First-principles data

| Formula | System | Theory | new Nb-N bond length in the product [angstrom] |
|---|---|---|---|
| β-phase Si3N4(0001) at coverages of 6.0 NH2 nm⁻² and 6.0 NH nm⁻² | reaction N-H* + Nb(OEt)5 → N-Nb(OEt)4* + EtOH (first ligand exchange), cell area 1.50 nm² | r²SCAN+rVV10 | 1.95 |